Calculated properties

Q: What does HSE06 give for fluorine substituting for oxygen adjacent to interstitial hydrogen in theta-aluminum oxide (space group C2/m) (charge -1, spin 1/2, on the O site with 3 Al at a mean 1.83 Å, about C1 symmetry, nucleus: F with 3 Al at 1.88 to 2.02 Å and 1 H at 2.05 Å, part of the defect, 1.93 Å from the atom with the most spin) (remark: this charge is never the stable one; in a test radical the isotropic part was over 25% off the all-electron value)?
A: The ¹⁹F hyperfine A-tensor eigenvalue with the smallest absolute value is 809 MHz, the principal fluorine-19 hyperfine coupling of intermediate magnitude is 815 MHz, the largest-magnitude principal value of the ¹⁹F hyperfine tensor is 967 MHz and the core-polarisation correction to a_iso(¹⁹F) is -16.6 MHz.